Calculated properties

## thermal ALD of Mo on Mo(110) from Mo(CH2CHCH2)4, then N2H4, doses: 10 Pa for 2 s then 100 Pa for 10 s, with 5 s purges
a mean-field microkinetic model on rev-vdW-DF2 (worse than guessing on published processes) results
remark: this model missed its lab check; the precursor already loosens a ligand as it lands; the model has no sink for the precursor's carbon, so any that stays limits growth; saturation is unsure, as dense layers rebuild the surface; no growth of Mo, with solid C favoured; that may be false, as this functional puts deposition too far uphill
net growth per cycle (GPC) of Mo at 200 °C: 0.00 atoms/nm²
net growth per cycle (GPC) of Mo at 400 °C: 0.092 atoms/nm²